Simulation summary

rhombohedral iron bismuth niobium oxide (Fe$_{2}$BiNbO$_{6}$) (space group No. 146) | rev-vdW-DF2 | ΔH$_{f}$: -1.7 eV/atom
tetragonal Ti-Rh-Al compound Ti$_{5}$Rh$_{4}$Al (space group No. 123) | PBEsol | ΔH$_{f}$: -0.6 eV/atom
orthorhombic nickel zinc oxide (NiZn$_{2}$O$_{4}$) (space group No. 74), under biaxial strain of -2.25% in the (010) plane, other dimensions fixed | r2SCAN | computed energy band gap: 0.0 eV
half-Heusler TiNiGe (space group No. 216), uniaxially strained by +2.4% along [111] | PBEsol | directional harmonic mean hole mass ⟨1/m$_{h}$*⟩⁻¹: 0.865 m0 | energy difference ΔE with respect to the unstrained lattice: 6.116 meV per atom | stress along the uniaxial loading direction (positive for tension): 5.686 GPa